DFT results

When the adsorbed product of the step Ge-H* + SiMe3(NMe2) → Ge-SiMe3* + HNMe2 on Ge(100)-(2×1), with one H on each dimer atom (coverage 0.78 per nm²) is calculated with r2SCAN on r2SCAN+rVV10 geometries (remark: the product may have lower forms), the ΔE_vac relative to the adsorbate-free surface is -0.34 eV.
We ran r2SCAN on r2SCAN+rVV10 geometries on reacted ZrCl4 (split into Cl3Zr (on O) and Cl (on Si)) on am-SiO2 with a surface concentration of 4.1 Si-CH3 moieties per nm² (adsorbed at an areal density of 0.69/nm²) (remark: one small patch, and a learned potential made the glass; other products may be lower) and found that its ΔE_vac relative to the adsorbate-free surface is 0.65 eV.
When reacted SiMe3F (split into C3H9Si (on Si) and F (on Si)) on bare (100)-oriented silicon surface with asymmetric dimers in a primitive (2×2) pattern (adsorbed at an areal density of 0.85/nm²) is calculated with r2SCAN on r2SCAN+rVV10 geometries (remark: other products may be lower), the ΔE_vac relative to the adsorbate-free surface is -0.37 eV.
When the adsorbed product of the step O-H* + Hf(NMe2)4 → O-Hf(NMe2)3* + HNMe2 on hydroxylated hexagonal La2O3(0001), with 10.0 OH per nm² (coverage 0.83 per nm²) is calculated with r2SCAN on r2SCAN+rVV10 geometries (remark: one of several forms of this termination; the surface is metastable, as it has a lower form; the product may have lower forms), the ΔE_vac relative to the adsorbate-free surface is 0.88 eV.
When intact adsorbed AlCl3 on a-HfO2 with OH coverage of 6.7 nm⁻² (adsorbed at an areal density of 0.84/nm²) is calculated with r2SCAN on r2SCAN+rVV10 geometries (remark: one small patch, and a learned potential made the glass; a bond of the surface opens), the ΔE_vac relative to the adsorbate-free surface is 0.71 eV.
We ran r2SCAN on r2SCAN+rVV10 geometries on reacted F2 (split into HF (with H from the slab, with no bond to the surface) and F (on Al)) on AlN(0001), with NH2 on three in four of the top Al atoms and NH3 on the rest (coverage 1.00 per nm²) (remark: the slab has an unscreened polarization field; other products may be lower) and found that its ΔE_vac relative to the adsorbate-free surface is 0.76 eV.
We ran r2SCAN on r2SCAN+rVV10 geometries on the adsorbed product of the step HfCl4 → HfCl3* + Cl* on bare InP (110) substrate (adsorbed at an areal density of 0.68/nm²) (remark: the product may have lower forms) and found that its ΔE_vac relative to the adsorbate-free surface is 0.16 eV.
When the adsorbed product of the step N-H* + Mo(NtBu)2(NMe2)2 → N-Mo(NtBu)2(NMe2)* + HNMe2 on NH2- and NH-covered beta-phase Si3N4(0001) (6.0 and 6.0 per nm², respectively) (adsorbed at an areal density of 0.67/nm²) is calculated with r2SCAN on r2SCAN+rVV10 geometries (remark: the product may have lower forms), the ΔE_vac relative to the adsorbate-free surface is -0.04 eV.
When intact adsorbed SiMe2(NMe2)2 on clean α-Al2O3(0001) (adsorbed at an areal density of 0.73/nm²) is calculated with r2SCAN on r2SCAN+rVV10 geometries (remark: at best metastable, as a reacted form is lower), the ΔE_vac relative to the adsorbate-free surface is -1.09 eV.
When the adsorbed product of the step O-H* + HfCl4 → O-HfCl3* + HCl on amorphous InGaZnO4 with 6.9 OH per nm² (coverage 0.86 per nm²) is calculated with r2SCAN on r2SCAN+rVV10 geometries (remark: one small patch, and a learned potential made the glass; the surface is metastable, as it has a lower form; the product may have lower forms), the ΔE_vac relative to the adsorbate-free surface is 0.40 eV.